First-principles data

When N1 Nb1 O2 Pb1 (I4cm, no. 108) is calculated with optB88-vdW, the computed bandgap is 0.8 eV.
We ran PBEsol on Cd1 Cu2 Ge1 S3 Se1 (P1, no. 1) (remark: doubtful: the gap is so narrow that the bands may be inverted) and found that its electron effective mass m* is 0.06 m₀.
We ran r2SCAN on Cr1 Cu2 Pd1 (P4/mmm, no. 123) (lattice parameters set to CrPt2Pd values) and found that its lowest Γ-point phonon frequency excluding acoustic modes (imaginary reported as negative) is 115.5 1/cm.
We ran r²SCAN+SOC on Ge1 Si4 Sn3 (R3m, no. 160) (+2% (0001) biaxial strain, out-of-plane dimension fixed) and found that its DOS within ~0.2 eV of EF is 0.120 states/eV per atom.